Calculated properties

According to DFT (r2SCAN), migration of the B interstitial in titanium disilicide (TiSi2) (space group Fddd) (with a the shortest axis and c the longest) (remark: not checked against measurements; by separate channels that join only at a higher energy) has an activation energy for migration in the (001) plane neglecting zero-point energy of 1.70 eV and a ZPE-corrected diffusion barrier in the (001) plane of 1.67 eV.
According to DFT (r2SCAN), O migration by the interstitial mechanism in Ru2Al3 (space group I4/mmm) (remark: not checked against measurements) has an activation energy for migration in the (001) plane neglecting zero-point energy of 0.36 eV and a ZPE-corrected diffusion barrier in the (001) plane of 0.32 eV.
According to r2SCAN+rVV10 on rescaled r2SCAN geometries, migration of the B interstitial in tantalum nitride (TaN) (space group P-6m2) (at rest B takes a site of N and pushes that atom out) (remark: not checked against measurements; the path seems to pass a lower site, so the real barrier is higher; reaching this path from the most stable site may cost more) has an activation energy for migration in the (001) plane neglecting zero-point energy of 0.60 eV and an activation energy for migration in the (001) plane including r2SCAN zero-point energy of 0.57 eV.
At the PBEsol on rescaled r2SCAN geometries level, migration of the H interstitial in titanium aluminum carbide (Ti2AlC) (space group P63/mmc) (remark: not checked against measurements) shows an activation energy for migration in the (001) plane neglecting zero-point energy of 0.37 eV and an activation energy for migration in the (001) plane including r2SCAN zero-point energy of 0.32 eV.
At the DFT (r2SCAN) level, migration of the O interstitial in titanium trialuminide (TiAl3) (space group I4/mmm) (remark: not checked against measurements) shows an activation energy for migration in the (001) plane neglecting zero-point energy of 0.31 eV and a ZPE-corrected diffusion barrier in the (001) plane of 0.31 eV.
According to PBEsol on rescaled r2SCAN geometries, migration of the H interstitial in Ni-Al compound Ni2Al3 (space group P-3m1) (remark: not checked against measurements) has an activation energy for migration in the (001) plane neglecting zero-point energy of 0.60 eV and an activation energy for migration in the (001) plane including r2SCAN zero-point energy of 0.59 eV.
According to RPBE on rescaled r2SCAN geometries, migration of the H interstitial in niobium trialuminide (NbAl3) (space group I4/mmm) (remark: not checked against measurements) has an activation energy for migration in the (001) plane neglecting zero-point energy of 0.50 eV and an activation energy for migration in the (001) plane including r2SCAN zero-point energy of 0.51 eV.
At the PBEsol on rescaled r2SCAN geometries level, migration of the H interstitial in tantalum diboride (TaB2) (space group P6/mmm) (remark: not checked against measurements; the real crystal is probably full of vacancies, unlike this ideal one) shows an activation energy for migration in the (001) plane neglecting zero-point energy of 0.43 eV and an activation energy for migration in the (001) plane including r2SCAN zero-point energy of 0.42 eV.